- Sn$_{4}$GeS$_{5}$Se$_{5}$, neutral point defect V$_{\mathrm{S}}$ (site 2 of 5) in a sheet, 30-atom cell: r2SCAN (remark: doubtful) ionization potential 6.31 eV
- La$_{4}$RhPtTe$_{2}$ (space group P2/m): r2SCAN cell length a 7.451 Å, cell parameter along the b axis 4.304 Å, c 8.081 Å
- MgSiO3 post-perovskite (space group Cmcm), Lu substituting for Mg, 1 in 6: HSE06 theoretical widest gap in the density of states around E$_{F}$ 6.086 eV, theoretical energy gap between occupied and unoccupied states 0.000 eV; vs measured: undoped MgSiO3 (enstatite, Pbca): band gap = 8.8 eV (300 K, normal-incidence specular reflectance)
- Ti$_{3}$Te$_{2}$ (space group I4/mmm): r2SCAN+D3(BJ) cell length a 3.502 Å, c 17.58 Å